{"compound": "La3PtAg2In3", "space_group": "P-62m, #189", "method": "r²SCAN", "remark": "metallic, and in good metals electrons carry most of the heat", "B/G": 2.53, "longitudinal wave speed cL [km/s]": 3.53, "transverse speed of sound [km/s]": 1.80, "Debye sound velocity vD [km/s]": 2.01, "Debye characteristic temperature [K]": 204, "κph,min [W/m-K]": 0.46}